FePt3Ni2 (space group Cmmm), neutral Ni-on-Fe antisite, 36-atom cell, from the pure elements by HSE06 (remark: doubtful: it includes the strain energy of another functional's geometry) => defect formation enthalpy ΔH_f -0.7 eV
HfNiZn11 (space group P-1), neutral Zn vacancy (next to 1 Hf, 1 Ni and 12 Zn), 26-atom cell, from the pure elements by r2SCAN+SOC => defect formation enthalpy ΔH_f 1.1 eV
Ba9In4 (space group P-1), V_{In}^{×}, In-rich case, periodic cell with 26 atoms by PBEsol => defect formation enthalpy ΔH_f 1.2 eV
Mg2Sc3Ag3 (space group P-1), neutral Ag-on-Sc antisite (next to 6 Ag, 4 Mg and 4 Sc), 32-atom cell, from the pure elements by HSE06 (remark: doubtful: it includes the strain energy of another functional's geometry) => defect formation enthalpy ΔH_f 0.3 eV
Na2MgAlF7 (space group Imma), neutral Na vacancy (4-fold site), 44-atom cell, from the pure elements by SevenNet-0+D3(BJ) (machine-learned potential) => defect formation enthalpy ΔH_f 5.2 eV
Ag3Ga2Al6 (space group R-3m), N_{i}^{×}, 44-atom cell, chemical potentials of the pure elements by LDA (remark: doubtful: it includes the strain energy of another functional's geometry) => defect formation enthalpy ΔH_f -2.1 eV
Pb4CdSTe4 (space group C2/m), neutral Te-on-Pb antisite (next to 3 S and 3 Te), 30-atom cell, from the pure elements by r2SCAN => defect formation enthalpy ΔH_f 2.0 eV
Ta2W2S3Se5 (space group P3m1), V_{Se}^{×} (site 1 of 5), 48-atom cell, chemical potentials of the pure elements by r2SCAN-L (remark: doubtful: it includes the strain energy of another functional's geometry) => defect formation enthalpy ΔH_f 3.2 eV
Sc3TiN4 (space group Cmmm), Ti_{Sc}^{×} (site 1 of 2), 32-atom cell, chemical potentials of the pure elements by r2SCAN+rVV10 => defect formation enthalpy ΔH_f 0.8 eV
In5P3AsSb (space group Cm), O_{i}^{×}, 30-atom cell, chemical potentials of the pure elements by MACE-MPA-0 (machine-learned potential) => defect formation enthalpy ΔH_f -1.7 eV
In5AlSb6 (space group P-4m2), neutral Sb-on-In antisite (site 2 of 3), 24-atom cell, from the pure elements by LDA (remark: doubtful: it includes the strain energy of another functional's geometry) => defect formation enthalpy ΔH_f 1.5 eV
In2Ga2PSb3 (space group P3m1), P_{i}^{×}, 32-atom cell, chemical potentials of the pure elements by MS0 (remark: doubtful: it includes the strain energy of another functional's geometry) => defect formation enthalpy ΔH_f 2.2 eV
Sn3Ge3Si8 (space group R3m), V_{Sn}^{×} (site 1 of 3), 42-atom cell, chemical potentials of the pure elements by PET-OMat-S (machine-learned potential) (remark: doubtful: a label or description may not fit the structure that was computed) => defect formation enthalpy ΔH_f 1.8 eV
Hf3CN2 (space group P-1), V_{Hf}^{×} (site 1 of 4), 24-atom cell, chemical potentials of the pure elements by r2SCAN => defect formation enthalpy ΔH_f 3.8 eV
RuNiCu9Al (space group P3m1), neutral Cu vacancy (next to 8 Cu), 36-atom cell, from the pure elements by r2SCAN => defect formation enthalpy ΔH_f 1.0 eV
Ga7Al3 (space group P-1), V_{Ga}^{×} (site 2 of 4), Ga-rich case, periodic cell with 30 atoms by r2SCAN+D4+SOC (remark: doubtful: it includes the strain energy of another functional's geometry) => defect formation enthalpy ΔH_f 0.1 eV